compound	case	method	remark	BE(In 3d5/2) relative to E_vac of the surface prior to adsorption (single-line experimental calibration) [eV]
bare bixbyite In2O3(111)	surface In atom (bonded to 5 O, and to Cl of the adsorbate; 1.1 Å below the adsorbate-free surface's top heavy atom; one of 3 alike) beside reacted ZrCl4 (split into Cl3Zr (on In and O) and Cl (on In)), coverage 0.56 per nm²	PBEsol ΔSCF on r2SCAN+rVV10 geometries	its lab check passed, but had no case like this; its calibration, in a metal, may not carry over; other products may be lower	449.72